| Crystal | Space group | System | Theory | Remark | Overall reaction energy per atom removed [eV] |
|---|---|---|---|---|---|
| (100) surface of β-ZrF$_4$ with one ZrF$_4$ unit added | - | reaction Zr* + 4 F* + 2 H2(g) → ZrH2F2(g) + 2 HF(g) at the added Zr atom (originally bonded to 6 F), A = 1.54 nm² per surface cell | ωB97M-V//r²SCAN+rVV10 | r2SCAN+rVV10 missed its lab check on which materials etch | 6.41 |
| α-AlF$_3$(01$\bar{1}$2) at the pentacoordinated surface site | - | reaction Al* + 3 F* + DME(g) → Al vacancy + AlF3(DME)(g) (DME = 1,2-dimethoxyethane) at a top Al atom (originally bonded to 5 F), A = 1.92 nm² per surface cell | RPBE//r²SCAN+rVV10 | not checked against measurements | 2.33 |
| fluorinated monoclinic HfO2(-111), with 18.3 F per nm² | - | reaction Hf* + 4 F* + THF(g) → Hf vacancy + HfF4(THF)(g) at a top Hf atom (originally bonded to 6 F; already out on the surface, 6.3 Å from its lattice site), in a rebuilt form of the surface, 1.31 nm² cell | rev-vdW-DF2//r²SCAN+rVV10 | not checked against measurements; the surface has many rebuilt forms, and lower ones may exist; the surface is metastable, as it has a lower form | 1.09 |
| GaF3(01-12) at its fivefold site | - | reaction Ga* + 3 F* + 2 PEt3(g) → Ga vacancy + GaF3(PEt3)2(g) at a top Ga atom (originally bonded to 5 F), 2.01 nm² cell | rev-vdW-DF2//r²SCAN+rVV10 | not checked against measurements | 1.25 |
| periodic bulk crystal of LaCl$_3$ | P63/m | etch reaction LaCl3(s) + 2 H(Me2amd)(g) → LaCl(Me2amd)2(g) + 2 HCl(g) (Me2amd = N,N'-dimethylacetamidinate) | RPBE//r²SCAN+rVV10 | only r2SCAN+rVV10 has a lab check's verdict | 2.52 |
| ScF3(100) at its sixfold site | - | reaction Sc* + 3 F* + 3 HBr(g) → Sc vacancy + ScBr3(g) + 3 HF(g) at a top Sc atom (originally bonded to 6 F), 1.62 nm² cell | rev-vdW-DF2//r²SCAN+rVV10 | r2SCAN+rVV10 missed its lab check on which materials etch; includes a rearrangement of the surface; the vacancy's form may be peculiar to r2SCAN+rVV10 | 4.81 |
| SrF$_2$(111) surface | - | reaction Sr* + 2 F* + 2 CF3COOH(g) → Sr vacancy + Sr(CF3COO)2(g) + 2 HF(g) at a top Sr atom (originally bonded to 7 F), A = 1.29 nm² per surface cell | rev-vdW-DF2//r²SCAN+rVV10 | r2SCAN+rVV10 missed its lab check on which materials etch | 5.26 |
| alpha-PdCl$_2$(110) | - | reaction Pd* + 2 Cl* + 2 CH3OH(g) → Pd vacancy + Pd(OCH3)2(g) + 2 HCl(g) at a top Pd atom (originally bonded to 4 Cl), A = 1.55 nm² per surface cell | rev-vdW-DF2//r²SCAN+rVV10 | r2SCAN+rVV10 missed its lab check on which materials etch | 5.73 |